Computed values

When a neutral Li-on-Ca antisite (8-fold site) in Li4Ca3Si2N6 (space group C2/m) (30-atom cell) is calculated with HSE06, the theoretical widest gap in the density of states around E<sub>F</sub> is 3.453 eV, the theoretical energy separation between the highest filled and lowest empty states is 0.000 eV, the total spin magnetic moment of the cell is 1 Bohr magnetons and the maximum atom-resolved spin moment is 0.092 Bohr magnetons. When Se<sub>2</sub>Cl (space group C2/m) is calculated with HSE06+D3(BJ), the theoretical widest gap in the density of states around E<sub>F</sub> is 1.562 eV and the theoretical energy separation between the highest filled and lowest empty states is 1.562 eV. When V substituting for Ge in Ag2ZnGeTe4 (space group I-4) (1 in 4) is calculated with GGA-PBEsol, the theoretical energy separation between the highest filled and lowest empty states is 0.000 eV. We ran rVV10 on tin monotelluride (space group Pnma) and found that its near-Fermi-level density of states (DOS, window half-width ≈ 0.4 eV) is 0.072 states/eV per atom. When a (110)-oriented film of CaSc<sub>4</sub>Pd<sub>5</sub> (about 9 Å thick (on the ordered crystal's own axes), with La for the outermost Ca) is calculated with r²SCAN, the near-Fermi-level density of states (DOS, window half-width ≈ 0.2 eV) is 0.592 states/eV per atom. We ran TASK on N substituting for O (site 2 of 3) in Pb3Hf2SnO9 (space group P3m1) (1 in 18) and found that its theoretical widest gap in the density of states around E<sub>F</sub> is 2.240 eV and its theoretical energy separation between the highest filled and lowest empty states is 0.333 eV. We ran r²SCAN+SOC on lithium replacing palladium (Li<sub>Pd</sub>) in Ti<sub>6</sub>PdAu (space group Pm-3) (1 in 4) and found that its substitution energy E<sub>sub</sub> is 2.84 eV. We ran GGA-PBEsol on the (11-20) face of Zr<sub>4</sub>CN<sub>3</sub> (space group P-3m1) (4.8 Å film) and found that its theoretical VBM–CBM gap is 0.00 eV. When a (100)-oriented film of Rb<sub>2</sub>MgHF<sub>3</sub> (about 10 Å thick ({100} on the underlying tetragonal axes), with Cs for the outermost Rb) is calculated with HSEsol, the theoretical VBM–CBM gap is 4.22 eV. We ran HSE06 on a neutral missing iron atom (V<sub>Fe</sub>) in weberite Na<sub>2</sub>NiFeF<sub>7</sub> (44-atom cell) (remark: not the ground state) and found that its total spin magnetic moment of the cell is 20 Bohr magnetons and its maximum atom-resolved spin moment is 4.265 Bohr magnetons. When the (11-20) face of MgSc<sub>2</sub>Au<sub>4</sub>In (space group R-3m) (11.7 Å film) is calculated with PET-OMAD-S (machine-learned potential), the E<sub>surf</sub> is 1.09 J m-2. When the (100) face of Ba<sub>2</sub>MgBi<sub>2</sub> (space group Cmc2<sub>1</sub>) (7.5 Å film) is calculated with GGA-PBEsol, the E<sub>surf</sub> is 0.69 J m-2.